Simulation summary

We ran rVV10 on tetragonal S [I4/mmm] and found that its density of states within about 0.2 eV of the Fermi level is 0.352 states/eV per atom and its mean Fermi velocity is 8.195 10⁵ m/s.
We ran r2SCAN on monoclinic WCo4Pd4 [Cm] and found that its density of states within about 0.2 eV of the Fermi level is 0.629 states/eV per atom, its spin polarisation near the Fermi level is -56.11 % and its largest spin moment on one atom is 1.942 μB.
We ran revTPSS on cubic TiCoCuNi [F-43m] and found that its density of states within about 0.2 eV of the Fermi level is 0.892 states/eV per atom and its mean Fermi velocity is 2.048 10⁵ m/s.
We ran HSE06 on Ir7RhNi2 [P3m1] (+3% uniaxial strain along [0001]) (remark: doubtful: the average over energy may be far from the value at the Fermi level itself, and can even change the other way) and found that its density of states within about 0.2 eV of the Fermi level is 0.911 states/eV per atom.
When tetragonal NiCo2Ge2 [P4/mbm] (fixed PdCo2Ge2 cell) is calculated with PBEsol, the density of states within about 0.2 eV of the Fermi level is 0.757 states/eV per atom.
We ran PBEsol on tetragonal YLuBi2 [P4/mmm] (fixed YUBi2 cell) and found that its density of states within about 0.2 eV of the Fermi level is 0.141 states/eV per atom and its mean Fermi velocity is 5.983 10⁵ m/s.
We ran SG4 on monoclinic Sc2Nb2Fe2SiGe3 [Cm] (under biaxial strain of -0.75% in the (100) plane) and found that its density of states within about 0.2 eV of the Fermi level is 0.705 states/eV per atom.
When V5S2 [I4/mmm] is calculated with r2SCAN+D3(BJ), the density of states within about 0.2 eV of the Fermi level is 0.731 states/eV per atom.
When NbWGe2Si2 [C2/m] (at 2.5 GPa) is calculated with WC, the density of states within about 0.2 eV of the Fermi level is 0.259 states/eV per atom.
We ran PBEsol on orthorhombic Mo2Mn3Al [Cmmm] and found that its density of states within about 0.2 eV of the Fermi level is 0.561 states/eV per atom.
When monoclinic WSnS4 [Cm] is calculated with optB88-vdW, the density of states within about 0.2 eV of the Fermi level is 0.322 states/eV per atom.
We ran PBEsol on orthorhombic Ir2AlB [Cmcm] and found that its density of states within about 0.2 eV of the Fermi level is 0.255 states/eV per atom.